DFT results

With r²SCAN, we obtain for Ti2VSi2 (P4/mbm) (-0.5% uniaxial strain along [110]) (remark: without LO-TO splitting) an ω_max(Γ) of 496 cm-1.
Calculations on InGa6As4Sb3 (Cm) with MACE-MPA-0 (machine-learned potential) yield an incompressibility of 49 GPa.
With HSE, we obtain for IrRhP2S2 (P21) a formation energy per atom of -0.96 eV/atom.
With r²SCAN-L, we obtain for NbIrCoAl (F-43m) an electronic DOS in a window of about ±0.2 eV centered on the Fermi energy of 0.202 states/eV per atom, a mean carrier speed at the Fermi energy of 1.880 10⁵ m/s, a spin polarization near the Fermi level of 94.23 % and a largest local magnetic moment (spin contribution) of 1.594 Bohr magnetons.
With r²SCAN, we obtain for 1T-tantalum(IV) telluride (P-3m1) an electronic DOS in a window of about ±0.4 eV centered on the Fermi energy of 0.531 states/eV per atom.
With AM05, we obtain for RuCuBi2O6 (R3) (remark: not the ground state; doubtful: this method may have relaxed the cell to another structure than the given one) a net magnetic moment μ of 0.23 Bohr magnetons per atom.
With r²SCAN+rVV10, we obtain for M-type LuTaO4 (C2/c) a theoretical direct band gap of 4.718 eV.
Calculations on PtRhB2 (I-4m2) (at 3 GPa) with GGA-PBEsol yield a volume of 13.0 Å3/atom.
Calculations on ZnSiSb2 (I-42d) with SevenNet-0+D3(BJ) (machine-learned potential) yield a frequency of the lowest Γ-point optical mode (negative values denote imaginary frequencies) of 37.42 cm-1.
With BEEF-vdW, we obtain for LaZnGa3 (I-4m2) a volume of 20.7 Å3/atom.
With PET-OMat-S (machine-learned potential), we obtain for Cd5Sn3Se8 (R-3m) a formation energy per atom of -0.46 eV/atom.
With r²SCAN, we obtain for SrPbSb2O4Cl2 (Amm2) a volume of 19.0 Å3/atom.
With HSE, we obtain for Co2PtNiAlSi (I212121) an electronic DOS in a window of about ±0.4 eV centered on the Fermi energy of 0.495 states/eV per atom and an enthalpy of mixing ΔH_mix from the P-4m2 end members Co2PtNiSi2 and Co2PtNiAl2 of 135.6 meV per atom.
With r²SCAN, we obtain for K2GaO2F (P-3m1) a formation energy per atom of -2.15 eV/atom.
Calculations on hexagonal lithium zinc antimonide with HSE yield a theoretical direct band gap of 1.056 eV.
Calculations on IrAgCu2 (P4/mmm) (at 5 GPa) with HSE (remark: without LO-TO splitting) yield an ω_max(Γ) of 231 cm-1.